First-principles data

At the HSE12 level, a Pt dopant on a Ni site (Pt_Ni) in Ti2Ni2Zn3 [R-3m, no. 166] (1-in-8 replacement) shows a DOS within ~0.4 eV of E_F of 0.313 states/eV per atom.
According to r2SCAN, neutral Cr on the P site (Cr_P) (9-fold site) in MgCr6P4 [P-6m2, no. 187] (33-atom simulation cell) (remark: doubtful) has a DOS within ~0.4 eV of E_F of 0.712 states/eV per atom, a spin polarization ratio near the Fermi energy of 15.96 %, a total spin magnetic moment of the cell of 20.7 μB and a maximum local spin moment of 1.565 μB.
At the LDA level, Fe3Al4 [C2/m, no. 12] shows a DOS within ~0.4 eV of E_F of 0.741 states/eV per atom, a spin polarization ratio near the Fermi energy of -31.78 % and a maximum local spin moment of 1.715 μB.
At the LDA level, a neutral In-site vacancy (V_In) (site 3 of 3) in CoIn6 [P4/mmm, no. 123] (28-atom simulation cell) shows a DOS within ~0.4 eV of E_F of 0.595 states/eV per atom.